Simulation summary

| Crystal | Space group | System | Method | Result | experiment |
|---|---|---|---|---|---|
| cubic Laves phase YFe2 | - | - | r²SCAN | total magnetic moment per atom 1.2 Bohr magnetons per atom | saturation moment per atom = 0.967 μB (cubic, magnetization) |
| magnesium scandium selenide spinel | - | - | the study of doping limits (r²SCAN+rVV10, against HSE06's band edges) | n-type Fermi-level limit below EC -0.23 eV; p-type Fermi-level pinning energy above the valence-band maximum -0.04 eV | - |
| LaSiBO5 | P3_1, #144 | - | r²SCAN (on a learned potential's structures, which DFT didn't relax again where its forces were small, with any size correction from that potential's own relaxations) | copper interstitial migration energy along the most favorable pathway 1.071 eV | - |
| LiSrSb | Pnma, #62 | start: r²SCAN | GW (G₀W₀@r²SCAN) | calculated VBM–CBM gap 1.7 eV | - |